* amorphous In-Ga mixed oxide with a molar In-to-Ga ratio of 1:5, Ga atom (bonded to 4 O at 1.81 to 1.95 Å), pristine, quenched model 8: r²SCAN with semicore states (remark: such values missed their lab check; a learned potential made the glass) quadrupole coupling C_Q of ⁷¹Ga 21.2 MHz
* amorphous Ga-Zn mixed oxide with a molar Ga-to-Zn ratio of 5:1, Ga atom (bonded to 4 O; 3.96 Å from the defect) at an O vacancy with one H 2.2 Å away (charge -1; as H on metal; the missing O was bonded to 2 Ga and 1 Zn; the metals nearest to the vacant site are Ga at 1.4 Å, Ga at 1.6 Å, Zn at 2.4 Å, Ga at 2.7 Å and Zn at 3.1 Å): LAK on r²SCAN geometries (remark: such values missed their lab check; a learned potential made the glass; metals trap two of the electrons) quadrupole coupling C_Q of ⁷¹Ga -24.5 MHz
* amorphous Ga-Zn mixed oxide with a molar Ga-to-Zn ratio of 2:1, Ga atom (neighbours O at 1.90, 1.95, 1.95 and 2.01 Å; H at 1.59 Å; nearest metal Ga at 2.92 Å; 1.59 Å from the defect) at interstitial H (charge -1; as H on metal; nearest metals Ga at 1.6 Å, Zn at 2.5 Å, Zn at 3.0 Å, Zn at 3.1 Å and Zn at 3.2 Å): LAK on r²SCAN geometries (remark: such values missed their lab check; a learned potential made the glass; usually not the lowest form at this charge) quadrupole coupling C_Q of ⁷¹Ga 16.6 MHz, field-gradient asymmetry η 0.51
* amorphous Ga2O3, Ga atom (bonded to 6 O at 1.91 to 2.10 Å), defect-free, quenched sample 5: LAK on r²SCAN geometries (remark: such values missed their lab check; a learned potential made the glass) quadrupole coupling C_Q of ⁷¹Ga 8.5 MHz
* amorphous In-Ga-Zn oxide (In:Ga:Zn = 2:1:1), Ga atom (neighbours O at 1.91, 1.93, 1.95 and 2.05 Å; H at 1.59 Å; nearest metal Ga at 3.00 Å; 1.59 Å from the defect) at an O vacancy holding one H (charge -1; as H on metal; the missing O was bonded to 1 In, 1 Ga and 1 Zn; nearest metals Zn at 1.5 Å, Ga at 1.8 Å, In at 2.0 Å, Ga at 2.7 Å and Zn at 3.5 Å): LAK on r²SCAN geometries (remark: such values missed their lab check; a learned potential made the glass; the structure isn't a minimum in HSE06; it may ionize in a larger cell; metals trap two of the electrons, and in HSE06 such forms are almost never as stable as charge +1; the sign means little, as η is near 1) quadrupole coupling C_Q of ⁷¹Ga -16.0 MHz, field-gradient asymmetry η 0.91
* amorphous Ga-Zn mixed oxide with a molar Ga-to-Zn ratio of 1:1, Ga atom (bonded to 4 O; 3.58 Å from the defect) at an O vacancy (charge 0; the missing O was bonded to 2 Ga and 1 Zn; nearest metals Ga at 1.5 Å, Ga at 1.7 Å, Ga at 3.5 Å, Ga at 3.6 Å and Zn at 3.6 Å): r2SCAN (remark: such values missed their lab check; a learned potential made the glass; includes a lasting rearrangement of the glass) quadrupole coupling C_Q of ⁷¹Ga 9.5 MHz, field-gradient asymmetry η 0.53
* amorphous In-Ga mixed oxide with a molar In-to-Ga ratio of 1:2, Ga atom (bonded to 4 O at 1.83 to 1.91 Å) (the higher in coupling of 2 such), pristine, quenched model 3: LAK on r²SCAN geometries (remark: such values missed their lab check; a learned potential made the glass) quadrupole coupling C_Q of ⁷¹Ga 24.8 MHz
* amorphous mixed oxide of indium, gallium and zinc in the atomic proportions 3:2:1, Ga atom (bonded to 4 O; 3.85 Å from the defect) at interstitial H (charge -1; as H on metal; nearest metals In at 1.8 Å, In at 1.9 Å, In at 2.7 Å, In at 3.0 Å and Zn at 3.2 Å): r2SCAN (remark: such values missed their lab check; a learned potential made the glass; usually not the lowest form at this charge) quadrupole coupling C_Q of ⁷¹Ga 12.4 MHz, field-gradient asymmetry η 0.30
* amorphous mixed oxide of indium, gallium and zinc in the atomic proportions 2:3:1, Ga atom (bonded to 5 O; to 4 O without the defect; 2.50 Å from the defect) at interstitial H (charge +1; as a hydroxyl; nearest metals Ga at 2.3 Å, Ga at 2.5 Å, Ga at 2.5 Å, Ga at 2.9 Å and Zn at 3.0 Å): LAK on r²SCAN geometries (remark: such values missed their lab check; a learned potential made the glass; includes a lasting rearrangement of the glass) quadrupole coupling C_Q of ⁷¹Ga -5.6 MHz
* amorphous mixed oxide of indium, gallium and zinc in the atomic proportions 3:1:1, Ga atom (bonded to 4 O; 3.72 Å from the defect) at interstitial H (charge -1; as a hydroxyl; nearest metals Ga at 2.4 Å, In at 2.5 Å, In at 2.6 Å, Ga at 2.9 Å and In at 3.1 Å): LAK on r²SCAN geometries (remark: such values missed their lab check; a learned potential made the glass; it may ionize in a larger cell; metals trap two of the electrons, and in HSE06 such forms are almost never as stable as charge +1; includes a lasting rearrangement of the glass) quadrupole coupling C_Q of ⁷¹Ga -21.4 MHz
* amorphous mixed oxide of indium, gallium and zinc in the atomic proportions 1:4:1, Ga atom (bonded to 5 O at 1.87 to 2.05 Å), pristine, quenched model 5: LAK on r²SCAN geometries (remark: such values missed their lab check; a learned potential made the glass; the sign means little, as η is near 1) quadrupole coupling C_Q of ⁷¹Ga -5.3 MHz
* amorphous In-Ga mixed oxide with a molar In-to-Ga ratio of 1:1, Ga atom (bonded to 4 O at 1.82 to 1.93 Å), pristine, quenched model 6: LAK on r²SCAN geometries (remark: such values missed their lab check; a learned potential made the glass) quadrupole coupling C_Q of ⁷¹Ga 19.1 MHz
* amorphous mixed oxide of indium, gallium and zinc in the atomic proportions 3:1:2, Ga atom (bonded to 4 O; 2.96 Å from the defect) at an O vacancy holding one H (charge -1; as H on metal; the missing O was bonded to 1 In and 2 Zn; nearest metals Zn at 1.8 Å, In at 1.9 Å, Zn at 1.9 Å, In at 3.1 Å and Ga at 3.5 Å): HSE06 on r²SCAN geometries (remark: such values missed their lab check; a learned potential made the glass; it may ionize in a larger cell; metals trap two of the electrons, and in HSE06 such forms are almost never as stable as charge +1) quadrupole coupling C_Q of ⁷¹Ga 6.3 MHz
* amorphous mixed oxide of indium, gallium and zinc in the atomic proportions 1:3:2, Ga atom (bonded to 5 O; 3.88 Å from the defect) at an O vacancy (charge 0; the missing O was bonded to 1 In, 2 Ga and 1 Zn; nearest metals In at 1.6 Å, Ga at 2.0 Å, Zn at 2.1 Å, Ga at 2.2 Å and Zn at 3.6 Å): r2SCAN (remark: such values missed their lab check; a learned potential made the glass) quadrupole coupling C_Q of ⁷¹Ga -19.6 MHz, field-gradient asymmetry η 0.72
* amorphous mixed oxide of indium, gallium and zinc in the atomic proportions 1:3:6, Ga atom (bonded to 4 O at 1.85 to 1.91 Å), pristine, quenched model 5: r²SCAN with semicore states (remark: such values missed their lab check; a learned potential made the glass) quadrupole coupling C_Q of ⁷¹Ga 15.2 MHz
* amorphous mixed oxide of indium, gallium and zinc in the atomic proportions 4:2:3, Ga atom (neighbours O at 1.84, 1.86 and 1.89 Å; H at 1.52 Å; nearest metal In at 3.05 Å; 1.52 Å from the defect) at an O vacancy with one H 2.2 Å away (charge -1; as H on metal; the missing O was bonded to 2 In and 2 Ga; the metals nearest to the vacant site are In at 1.5 Å, Zn at 1.7 Å, In at 2.3 Å, Ga at 2.8 Å and Ga at 3.7 Å): LAK on r²SCAN geometries (remark: such values missed their lab check; a learned potential made the glass; metals trap two of the electrons, and in HSE06 such forms are almost never as stable as charge +1) quadrupole coupling C_Q of ⁷¹Ga -25.9 MHz, field-gradient asymmetry η 0.37
* amorphous mixed oxide of indium, gallium and zinc in the atomic proportions 1:2:1, Ga atom (bonded to 4 O; 2.83 Å from the defect) at an O vacancy (charge 0; the missing O was bonded to 2 Ga and 1 Zn; nearest metals Zn at 1.6 Å, Ga at 1.7 Å, Ga at 2.3 Å, Ga at 2.8 Å and Zn at 3.7 Å): LAK on r²SCAN geometries (remark: such values missed their lab check; a learned potential made the glass; the sign means little, as η is near 1) quadrupole coupling C_Q of ⁷¹Ga 21.1 MHz
* amorphous In-Ga mixed oxide with a molar In-to-Ga ratio of 3:1, Ga atom (bonded to 5 O at 1.86 to 1.98 Å), pristine, quenched model 6: LAK on r²SCAN geometries (remark: such values missed their lab check; a learned potential made the glass; the sign means little, as η is near 1) quadrupole coupling C_Q of ⁷¹Ga 9.4 MHz
* amorphous mixed oxide of indium, gallium and zinc in the atomic proportions 2:1:2, Ga atom (bonded to 5 O; 3.27 Å from the defect) at an O vacancy holding two H (charge +2; as one H on metal and a hydroxyl; the missing O was bonded to 2 In and 1 Zn; nearest metals In at 1.8 Å, Zn at 2.5 Å, Zn at 2.7 Å, In at 2.8 Å and Zn at 3.2 Å): LAK on r²SCAN geometries (remark: such values missed their lab check; a learned potential made the glass; the structure isn't a minimum in HSE06; includes a lasting rearrangement of the glass; the sign means little, as η is near 1) quadrupole coupling C_Q of ⁷¹Ga 20.3 MHz
* amorphous Ga-Zn oxide (Ga:Zn = 1:2), Ga atom (neighbours O at 1.84, 1.88 and 1.91 Å; H at 1.54 Å; nearest metal Zn at 2.79 Å; 1.54 Å from the defect) at an O vacancy holding one H (charge -1; as H on metal; the missing O was bonded to 3 Ga; nearest metals Ga at 1.5 Å, Ga at 1.9 Å, Ga at 2.0 Å, Zn at 2.5 Å and Zn at 3.4 Å): r2SCAN (remark: such values missed their lab check; a learned potential made the glass; it may ionize in a larger cell; metals trap two of the electrons, and in HSE06 such forms are almost never as stable as charge +1) quadrupole coupling C_Q of ⁷¹Ga -28.5 MHz, field-gradient asymmetry η 0.19